compound, symmetry, theory, remark, result
YMn₂GeC, Cmcm, r2SCAN, -, largest atomic moment 2.50 μB; magnetisation 0.00 T; size of the spin polarisation at Fermi level 0.00 %; lead of parallel spins over the best other order -86 meV per magnetic atom
WFe4SiB2, I4/mcm, r2SCAN, -, largest atomic moment 2.30 μB; magnetisation 0.00 T; size of the spin polarisation at Fermi level 0.00 %; lead of parallel spins over the best other order -67 meV per magnetic atom
La₄Zn₅P, Cmcm, r2SCAN, the magnetic order is undecided, largest atomic moment 0.22 μB; magnetisation 0.09 T; size of the spin polarisation at Fermi level 17 %
HfFeP, Pnma, r2SCAN, -, largest atomic moment 2.13 μB; magnetisation 0.00 T; size of the spin polarisation at Fermi level 0.00 %; lead of parallel spins over the best other order -49 meV per magnetic atom
La₄Tc₃O₁₂, R3̄, HSE06, -, largest atomic moment 1.64 μB; magnetisation 0.00 T; lead of parallel spins over the best other order -116 meV per magnetic atom
TiMn₂Rh, Fm3̄m, r2SCAN, -, largest atomic moment 3.43 μB; magnetisation 1.19 T; size of the spin polarisation at Fermi level 54 %; lead of parallel spins over the best other order 53 meV per magnetic atom
BiRuO5, P-1, r²SCAN+rVV10, -, largest atomic moment 0.28 μB; magnetisation 0.00 T; lead of parallel spins over the best other order -14 meV per magnetic atom
Fe₂OsAl, Pmmm, r2SCAN, -, largest atomic moment 2.98 μB; magnetisation 0.00 T; size of the spin polarisation at Fermi level 0.00 %; lead of parallel spins over the best other order -40.5 meV per magnetic atom
ScTi₃O₆, Cmmm, r²SCAN+U, -, largest atomic moment 0.65 μB; magnetisation 0.00 T
Ti4In3B2, P-6m2, r2SCAN, -, largest atomic moment 0.78 μB; magnetisation 0.00 T; size of the spin polarisation at Fermi level 0.00 %; lead of parallel spins over the best other order -34 meV per magnetic atom
MnFeGe₂, P6/mmm, r2SCAN, -, largest atomic moment 2.36 μB; magnetisation 0.01 T; size of the spin polarisation at Fermi level 13 %; lead of parallel spins over the best other order -12 meV per magnetic atom
WMn3Al4Si4, C2, r2SCAN, -, largest atomic moment 2.12 μB; magnetisation 0.07 T; size of the spin polarisation at Fermi level 100 %; lead of parallel spins over the best other order -153 meV per magnetic atom
FeCo₂Al₈, Immm, r2SCAN, -, largest atomic moment 1.73 μB; magnetisation 0.00 T; size of the spin polarisation at Fermi level 0.00 %; lead of parallel spins over the best other order -69 meV per magnetic atom
Sr₂NbMoO₆, I4/m, HSE06, -, largest atomic moment 1.51 μB; magnetisation 0.00 T; lead of parallel spins over the best other order -104 meV per magnetic atom
Lu₂NiO₄, P1̄, r²SCAN+U, -, largest atomic moment 1.68 μB; magnetisation 0.00 T; lead of parallel spins over the best other order -34 meV per magnetic atom
Ru₂VO₆, Pc, r²SCAN+U, -, largest atomic moment 0.82 μB; magnetisation 0.00 T
CsCuFe₂Se₃S, Imm2, r2SCAN, -, largest atomic moment 3.44 μB; magnetisation 0.00 T; lead of parallel spins over the best other order -388 meV per magnetic atom
MnCoAl₂, P4₂/mmc, r2SCAN, -, largest atomic moment 3.12 μB; magnetisation 0.45 T; size of the spin polarisation at Fermi level 47 %; lead of parallel spins over the best other order 54 meV per magnetic atom
CrZr₂AsSe₄, C2/m, r²SCAN+rVV10, the magnetic order is undecided, largest atomic moment 2.87 μB; magnetisation 0.00 T; size of the spin polarisation at Fermi level 0.00 %; lead of parallel spins over the best other order -3 meV per magnetic atom
NbCrP₃, Cmc2₁, r²SCAN+rVV10, -, largest atomic moment 1.95 μB; magnetisation 0.00 T; size of the spin polarisation at Fermi level 0.00 %; lead of parallel spins over the best other order -65 meV per magnetic atom
BaMn3S4, Cmc21, r2SCAN, -, largest atomic moment 4.26 μB; magnetisation 0.00 T; lead of parallel spins over the best other order -162 meV per magnetic atom
V₃ZnN, Cmcm, r2SCAN, -, largest atomic moment 0.70 μB; magnetisation 0.00 T; size of the spin polarisation at Fermi level 0.00 %; lead of parallel spins over the best other order -8 meV per magnetic atom
YCr, P4/nmm, r2SCAN, -, largest atomic moment 3.59 μB; magnetisation 0.12 T; size of the spin polarisation at Fermi level 31 %
Zn₂Ni₂O₅, Cm, r²SCAN+U, the magnetic order is undecided, largest atomic moment 1.65 μB; magnetisation 0.17 T; size of the spin polarisation at Fermi level 70 %; lead of parallel spins over the best other order -13 meV per magnetic atom
MgRu, C2, r2SCAN, -, largest atomic moment 0.61 μB; magnetisation 0.00 T; size of the spin polarisation at Fermi level 0.00 %; lead of parallel spins over the best other order -10 meV per magnetic atom
Fe₇(BF₄)₂F₁₈, P1̄, r²SCAN+U, -, largest atomic moment 4.09 μB; magnetisation 0.10 T; size of the spin polarisation at Fermi level 100 %; lead of parallel spins over the best other order -111 meV per magnetic atom
MnAu₆Zn, P2₁/m, r2SCAN, -, largest atomic moment 4.30 μB; magnetisation 0.38 T; size of the spin polarisation at Fermi level 0.00 %; lead of parallel spins over the best other order 5 meV per magnetic atom
Cu₂Fe₂WS₅, P2₁/c, r²SCAN+rVV10, -, largest atomic moment 3.20 μB; magnetisation 0.00 T; size of the spin polarisation at Fermi level 0.00 %; lead of parallel spins over the best other order -145 meV per magnetic atom
Sc₂Fe₃Ge₂Si₃, P4/mnc, r2SCAN, the magnetic order is undecided, largest atomic moment 0.93 μB; magnetisation 0.00 T; size of the spin polarisation at Fermi level 0.00 %
VP₂O₇, Pbca, r²SCAN+U, -, largest atomic moment 0.81 μB; magnetisation 0.09 T
Co3O2(TeO3), P-1, r²SCAN+U+rVV10, -, largest atomic moment 2.57 μB; magnetisation 0.16 T; lead of parallel spins over the best other order -28 meV per magnetic atom
In2CrO3, P-3, r²SCAN+U, the magnetic order is undecided, largest atomic moment 2.46 μB; magnetisation 0.00 T; size of the spin polarisation at Fermi level 0.00 %; lead of parallel spins over the best other order -3 meV per magnetic atom